Simulation summary

compound  space group  system  method  remark  result
atomic H adsorbed on Si-terminated C54-TiSi2(111) precovered with 6.6 I per nm²  -  1.36 nm² cell  rev-vdW-DF2  the surface itself rearranges  net Bader charge on the adsorbate -0.66 e; work function change on adsorption -0.02 eV; highest harmonic wavenumber of the adsorbate 1704 cm-1
non-crystalline In–Ga–Zn oxide with [In]:[Ga]:[Zn] = 5:1:6  -  mean spectrum of 8 random O atoms, quenched sample no. 5, free of defects, convolved with a 1 eV broadening function, energies calibrated on the observed peak of ZnO  r2SCAN with half a core hole  such values missed their lab check; a learned potential made the glass  onset of the O K-edge absorption (where the cross-section reaches 0.25 Mb) 531.29 eV; centroid of the O K-edge absorption (over 528 to 548 eV) 538.59 eV; peak energy of the O K-edge absorption (1st of 2 peaks) 533.8 eV; peak energy of the O K-edge absorption (2nd of 2 peaks) 537.9 eV
monoclinic Ga2 O3  C2/m, monoclinic  β-gallia structure, lattice parameters b < c < a, monoclinic angle 104°, compressed in the [001] direction with transverse and shear stresses relaxed  r2SCAN meta-GGA  past the first instability in r2SCAN  true compressive stress (at 12% compressive strain) 31.6 GPa; true compressive stress (at 14% compressive strain) 38.7 GPa; true compressive stress (at 16% compressive strain) 46.5 GPa; true compressive stress (at 18% compressive strain) 55.9 GPa; true compressive stress (at 20% compressive strain) 66.5 GPa; true compressive stress (at 22% compressive strain) 78.7 GPa
palladium at the coincidence-lattice interface between the (001) faces of Cu and TiN  -  Cu replaced by a solute atom 3.0 Å from the interface, coverage one solute per 0.83 nm², 13 and 9 surface cells matched, relative rotation 33.7°, TiN strained 1.5% and 1.5%  r2SCAN meta-GGA  not checked against measurements; an idealized interface, with no sites tried inside the TiN  segregation energy from a substitutional site in bulk Cu (negative if bound) -0.12 eV